* pristine Cu(111), one impact of a neutral 5 eV F atom, launched straight down at a 0 K slab, toward a spot 0.1 Å from the highest Cu atom, on a line 0.10 Å from a top Cu and 1.36 Å from another Cu 2.1 Å below the top: r2SCAN molecular dynamics (remark: not checked against measurements; the total energy wasn't well conserved; one trajectory, not a mean) energy along the normal that the reflected F lacks to escape 0.05 eV, lateral kinetic energy of the reflected F (as it skims along the surface) 0.23 eV